Calculations on Sr2Au3Ge (space group R-3m, no. 166) (+1.5% isotropic strain within the (0001) plane) with HSE06 (remark: doubtful) yield an energy difference ΔE with respect to the unstrained lattice of 2.656 meV per atom.
With r2SCAN, we obtain for ordered Cd0.25Hg0.75Te (space group R3m, no. 160) (at 0.5 GPa) a unit cell dimension a of 4.630 Å, a c-axis length of 45.27 Å, a ρ of 7.257 g/cm^3 and an average nearest-neighbour interatomic distance of 2.832 Å.
Calculations on Fr3LuF6 (space group I4/m, no. 87) with r2SCAN yield a volume per atom of 24.3 Å³/atom.
With r2SCAN, we obtain for ordered In0.2Al0.8N (space group R3m, no. 160) (remark: without LO-TO splitting) a highest Γ-point phonon frequency of 867 cm⁻¹.